Calculated properties

amorphous Ga₂O₃, O atom (bonded to 3 Ga at 1.82 to 2.11 Å), pristine, quenched model 5 by HSE06 on r2SCAN geometries (remark: such values missed their lab check; a learned potential made the glass) => ¹⁷O QCC (C_Q) 4.88 MHz
one Pd adatom at the triangular-microfaceted B step of the Hf(0001) surface by r2SCAN+rVV10 (remark: the slab's magnetism may be an artefact) => energy at the lower step edge relative to the terrace -0.417 eV
N_O defect in a-Ga-Zn-O (Ga/Zn = 1/1), on a fourfold O site with Ga (1.85, 1.89 Å) and Zn (2.12, 2.25 Å) neighbors in the pristine host, Fermi energy at the conduction band edge, with respect to ½N₂ and ½O₂ by HSE06 hybrid DFT (remark: a learned potential made the glass; not checked against measurements, and a related check on crystals missed; a single hole may be bound too weakly; one site in one model) => formation energy at charge 0 4.73 eV
Ga-Zn-O in the amorphous phase (Ga:Zn at. ratio 5:1), Ga atom (neighbours O at 1.82, 1.86 and 1.87 Å; nearest metal Ga at 3.13 Å; 1.76 Å from the defect) with the most spin in its sphere at an O vacancy with one H 2.3 Å away (charge 0; as H on metal; the missing O was bonded to 3 Ga; the metals nearest to the vacant site are Ga at 1.8 Å, Ga at 2.0 Å, Ga at 2.2 Å, Ga at 3.1 Å and Zn at 3.4 Å) by HSE06 on r2SCAN geometries (remark: not checked against measurements; a learned potential made the glass; this method's Ga and In couplings were 30 to 70% too small in two measured radicals; the isotropic part lacks core polarization; this form is never the stable one in HSE06) => isotropic hyperfine parameter for ⁶⁹Ga 1977 MHz, smallest-magnitude principal value of the ⁶⁹Ga hyperfine tensor 1898 MHz, ⁶⁹Ga HFC tensor principal value of intermediate magnitude 1899 MHz, ⁶⁹Ga HFC tensor principal value of greatest magnitude 2133 MHz
SiH₄* dissociation into SiH₃* and H* on Si-terminated NiSi₂(111) with 13.0 preadsorbed Ni atoms per nm², simulation cell of 1.15 nm² in the surface plane by RPBE//rev-vdW-DF2 => intrinsic activation energy of the surface step, from the adsorbed reactant 0.12 eV, reverse barrier height, Eb,rev, from products at infinite separation on the surface 0.43 eV, transition-state level on the energy profile, with the gas-phase reactant as zero -0.85 eV
In-Zn-O in the amorphous phase (In:Zn at. ratio 1:2), O atom (of a hydroxyl; neighbours Zn at 2.11 Å (which has 5 O), Zn at 2.13 Å (4 O), In at 2.32 Å (5 O); H at 0.989 Å; 0.99 Å from the defect) at interstitial H (charge +1; as a hydroxyl; nearest metals Zn at 2.4 Å, Zn at 2.5 Å, Zn at 2.6 Å, In at 2.7 Å and Zn at 3.0 Å), convolved with a 1 eV broadening function, energies calibrated on the observed peak of ZnO by LAK with a full core hole on r2SCAN geometries (remark: not checked against measurements; a learned potential made the glass) => cross section at the 1st of 2 maxima in the O K-edge NEXAFS spectrum 1.43 Mb, O K-edge XAS peak cross-section (peak 2 of 2) 0.36 Mb
reaction of SiF₃(Ge(SiH₃)₃) with H₂O in water to form SiF₃(OH) and GeH(SiH₃)₃, un-ionized molecules at 1 M in pure water, without explicit solvation by r2SCAN-D4/SMD//B3LYP-D4 (remark: checked against only a few measurements) => ΔG_rxn at 25 °C -94.8 kJ mol⁻¹
initially bare amorphous HfO₂ surface modified by 7.5 added HCl per nm², recoil ejection of HfCl4 from the surface, outward-normal kick to the whole HfCl₄ group incl. shared ligands, 2 Hf-Cl and 2 Cl-Hf bonds to the surface, Hf 2.09 Å below the highest atom, 1.19 nm² cell, 0 K, single trajectory at 4.046 eV recoil by r2SCAN molecular dynamics (remark: may be off, as the trajectory didn't conserve energy well; a learned potential made the glass) => local moment μ(HfCl₄) (within atomic spheres, t = 34.3 fs) 0.00 Bohr magnetons, local moment μ(HfCl₄) (within atomic spheres, t = 74.8 fs) 0.00 Bohr magnetons, local moment μ(HfCl₄) (within atomic spheres, t = 125.8 fs) 0.00 Bohr magnetons, local moment μ(HfCl₄) (within atomic spheres, t = 188.8 fs) 0.00 Bohr magnetons, local moment μ(HfCl₄) (within atomic spheres, t = 272.8 fs) 0.00 Bohr magnetons, local moment μ(HfCl₄) (within atomic spheres, t = 397.3 fs) 0.00 Bohr magnetons